* indium monosulfide (InS) (space group Pnnm), (100) biaxial strain, ε = +3.6%: PBE lowest optical phonon at the zone centre (negative if imaginary) 42.92 cm⁻¹
* TiMoAl6 (space group Cmmm): PET-MAD-S 1.6 (machine-learned potential) lowest optical phonon at the zone centre (negative if imaginary) 148.6 cm⁻¹
* IrCoSi2 (space group P4/mmm): PBE lowest optical phonon at the zone centre (negative if imaginary) 79.23 cm⁻¹
* BaH2 (space group Pnma): PBEsol lowest optical phonon at the zone centre (negative if imaginary) 59.90 cm⁻¹, mean electronic relative permittivity 4.586
* Co4GePb (space group P-6m2): SevenNet-0 (machine-learned potential) lowest optical phonon at the zone centre (negative if imaginary) -99.77 cm⁻¹
* lanthanum hexaboride (LaB6) (space group Pm-3m): PBE lowest optical phonon at the zone centre (negative if imaginary) 183.0 cm⁻¹
* HfGe2Si3N8 (space group Pm): PBEsol lowest optical phonon at the zone centre (negative if imaginary) 43.06 cm⁻¹, mean electronic relative permittivity 5.190
* ZrGeTe (space group P4/nmm), -1.2% uniaxial strain along [001]: r2SCAN+rVV10 lowest optical phonon at the zone centre (negative if imaginary) 88.01 cm⁻¹
* tungsten disulphide (WS2), ultrathin sheet, uniaxial strain of +1.6% in the sheet plane, transverse to the shortest primitive vector: PBE lowest optical phonon at the zone centre (negative if imaginary) 282.9 cm⁻¹
* LT-TiPtGe, (111) biaxial strain, ε = +0.5%: PET-MAD-S 1.6 (machine-learned potential) lowest optical phonon at the zone centre (negative if imaginary) 204.2 cm⁻¹
* Si3Ge2Sn (space group P3m1), +0.5% biaxial strain in the (0001) plane: GFN1-xTB (tight binding) lowest optical phonon at the zone centre (negative if imaginary) 38.61 cm⁻¹
* Co5Pd3Si2Ge2 (space group Pmm2): PET-OMat-S (machine-learned potential) lowest optical phonon at the zone centre (negative if imaginary) -93.97 cm⁻¹
* RbCeOSe (space group Pmm2): PBEsol lowest optical phonon at the zone centre (negative if imaginary) 51.44 cm⁻¹
* ordered In0.5Ga0.5N (space group P3m1): SevenNet-0 (machine-learned potential) lowest optical phonon at the zone centre (negative if imaginary) 106.2 cm⁻¹
* Ti2NbN3 (space group C2/m): LDA lowest optical phonon at the zone centre (negative if imaginary) 108.7 cm⁻¹
* Zr3Si3N8 (space group R3): MACE-MPA-0+D3(BJ) (machine-learned potential) lowest optical phonon at the zone centre (negative if imaginary) 123.3 cm⁻¹